formula; symmetry; case; functional; remark; ΔE with respect to the FM-initialized state [meV per V atom]
VSnS4; P3m1; no spin; PBE+D3(BJ); -; 134.7
tetragonal PbVO₃; -; ferromagnetic (110) planes stacked antiferromagnetically; SCAN; doubtful: it includes the strain energy of another functional's geometry; -19.80
HfNbV₂O₈; P2, no. 3; without spin polarization; DFT (PBE); -; 369.8
ZrVPt₂Si₂; Pmn2₁, no. 31; without spin polarization; DFT-LDA; doubtful: it includes the strain energy of another functional's geometry; 7.66
V₂STe₂; P6̄m2, no. 187; ferromagnetic (0001) planes stacked antiferromagnetically; optB86b-vdW; doubtful: it includes the strain energy of another functional's geometry; 0.23
V₃S₄; C2/m, no. 12; ferromagnetic (010) planes stacked antiferromagnetically; DFT (PBEsol); doubtful: it includes the strain energy of another functional's geometry; -3.51
V₂TaNbO₈; Imm2, no. 44; without spin polarization; RPBE; doubtful: it includes the strain energy of another functional's geometry; 457.2
In2V2O3S3; C2; no spin; r2SCAN meta-GGA; doubtful: it includes the strain energy of another functional's geometry; 752.9
HfVO₄; Pc, no. 7; ferromagnetic (001) planes stacked antiferromagnetically; RPBE; doubtful: it includes the strain energy of another functional's geometry; 39.01
cubic SrVO₃; Pm3̄m, no. 221; without spin polarization; PW91; doubtful: it includes the strain energy of another functional's geometry; 11.17
TaVO4; P-421m; spins alternating (100) planes; DFT-LDA; doubtful: it includes the strain energy of another functional's geometry; 171.2
calcite-type VBO₃; R3̄c, no. 167; without spin polarization; rSCAN; doubtful: it includes the strain energy of another functional's geometry; 1354